DFT results

When Pr3YN4 (I-43m) is calculated with hybrid DFT (HSE06) (remark: 4f levels left out), the calculated minimum direct band gap is 0.62 eV.